{"compound": "monoclinic HfO2", "space_group": "P21/c", "system": "Zr on Hf's site next to a vacancy of O, charge +1, spin 1/2, on the O site with 3 Hf at a mean 2.08 Å, about C1 symmetry, nucleus: O with 4 Hf at 2.10 to 2.29 Å, 6.01 Å from the atom with the most spin", "method": "DFT-HSE06", "smallest-magnitude principal value of the ¹⁷O hyperfine tensor [MHz]": -11.2, "intermediate-magnitude principal value of the ¹⁷O hyperfine tensor [MHz]": -11.2, "largest-magnitude principal value of the ¹⁷O hyperfine tensor [MHz]": -15.4, "core spin-polarisation contribution to A_iso(¹⁷O) [MHz]": 0.87}